Simulation summary

* OH-terminated amorphous SiO2 (4.1 OH nm⁻²), N atom (in C12H34N4Zr; bonded to H, 2 C and Zr; donating an H bond to O) of reacted Zr(NEtMe)4 (turned into C12H34N4Zr (with H2 from the slab, on O)), 0.69 nm⁻² coverage: PBEsol ΔSCF on r²SCAN+rVV10 geometries (remark: its lab check passed, but had no case like this; one small patch, and a learned potential made the glass; the surface is metastable, as it has a lower form; other products may be lower) core-level N 1s binding energy (from the vacuum level of the adsorbate-free surface, calibrated to one measured line) 405.15 eV
* β-Si3N4(0001) termination carrying 6.0 NH2 + 6.0 NH per nm², N atom (in C6H19HfN4; bonded to 2 C and Hf; one of 2 alike) of the adsorbed product of the step N-Hf(NEtMe)3* + N2H4 → N-Hf(NEtMe)2(NHNH2)* + HNEtMe (earlier: Hf(NEtMe)4 binds at N-H and loses NEtMe as HNEtMe), 0.67 nm⁻² coverage: r²SCAN ΔSCF on r²SCAN+rVV10 geometries (remark: its lab check passed, but had no case like this; the product may have lower forms) core-level N 1s binding energy (from the vacuum level of the adsorbate-free surface, calibrated to one measured line) 401.20 eV, core-level N 1s binding-energy shift (relative to the substrate's own line) 0.78 eV, initial-state part of the N 1s shift (relative to the substrate's own line) 0.48 eV, final-state (screening) part of the N 1s shift (relative to the substrate's own line) 0.30 eV